DFT results

According to r²SCAN+rVV10, YAuO2(SeO4) (C2/m, no. 12) has a mass density of 5.75 g cm⁻³, a formation energy ΔEcp relative to the most competing phases of 62 meV per atom and an E_coh per atom of 4.57 eV atom⁻¹.
According to r2SCAN, K2TaO3(OH) (Cm, no. 8) has a K0 of 68 GPa.
According to PBE, MgTaB4 (P6/mmm, no. 191) has an average volume per atom of 9.4 Å³/atom.
According to r2SCAN, AgCoCrS3 (R3m, no. 160) has a largest local moment of 2.71 μB, a saturation magnetization of 0.00 T and an energy change from FM to the most stable non-FM ordering of -69.3 meV per magnetic atom.
At the r2SCAN level, UReB3 (P63/mmc, no. 194) (remark: the magnetic order is undecided) shows a magnetic moment of 0.00 μB/atom.
At the r2SCAN level, MnThN3 (Pm-3m, no. 221) shows a mass density of 9.82 g cm⁻³, an E_coh per atom of 5.62 eV atom⁻¹ and a density of states at the Fermi energy of 0.81 per eV per atom.
At the PBEsol level, LiCuZr2S4 (P2/m) shows a magnetic moment of 0.00 μB/atom.
According to r2SCAN, MnCo2B (Pnma) has a ΔHf of -0.27 eV atom⁻¹.
According to PBE, Sc2Pt2SnTe (I-42d) has a magnetic moment of 0.00 μB/atom.
According to r2SCAN, Er3NiAl2Si3 (Amm2, no. 38) has a mass density of 7.21 g cm⁻³, a formation energy ΔEcp relative to the most competing phases of 74 meV per atom and a density of states at the Fermi energy of 0.46 per eV per atom.
At the r2SCAN level, W3MoSi8 (P4/mmm, no. 123) shows a magnetic moment of 0.00 μB/atom.
According to PBEsol+DMFT at 600 K, Sr5Mn5O13 (P4/m, no. 83) (double counting: following, kelvin: 600) has a proportion of states on the magnetic ions at that gap's poorer edge of 52 %.
According to PBE, half-Heusler ErPtSb (remark: 4f moments left out) has a magnetic moment of 0.00 μB/atom.
According to a constant relaxation time in r²SCAN with spin-orbit coupling, Cs2NiAs2 (Cmcm, no. 63) (temperature: 300, doping: 20) has a Seebeck coefficient at 300 K and an electron concentration of 10²⁰ cm⁻³ in the constant relaxation time approximation of -201 uV/K and a Seebeck coefficient at 300 K and a hole concentration of 10²⁰ cm⁻³ in the constant relaxation time approximation of 301 uV/K.
According to r²SCAN+U, Tl2NiMnCl6 (P4/mmm, no. 123) has a magnetic moment of 0.00 μB/atom.
At the r2SCAN level, Ti2VN3 (I4/mmm) shows an average volume per atom of 9.4 Å³/atom.
At the r2SCAN level, BaCd2P2 (Pnma, no. 62) shows an average volume per atom of 25.3 Å³/atom.
According to r²SCAN+U+rVV10, BaCrO2 (Cmcm) has a magnetic moment of 0.00 μB/atom.
According to HSE06, CaSiP2 (I-42d) has a magnetic moment of 0.00 μB/atom.
According to PBE, SrPtBiH (P3m1, no. 156) has a ΔHf of -0.57 eV atom⁻¹.
According to rev-vdW-DF2, (H3O)Cl3 (Cm, no. 8) has a ΔHf of -0.70 eV atom⁻¹.
According to r2SCAN, YFe2B2 (I4/mmm, no. 139) has a mass density of 6.19 g cm⁻³, a formation energy ΔEcp relative to the most competing phases of 39 meV per atom, an E_coh per atom of 5.51 eV atom⁻¹ and a density of states at the Fermi energy of 0.33 per eV per atom.
According to HSE06, RbTl2AlF6 (Fm-3m, no. 225) has a theoretical Eg (direct) of 5.92 eV.
According to HSEsol, BeInAlTe4 (I-4, no. 82) has an average volume per atom of 29.5 Å³/atom.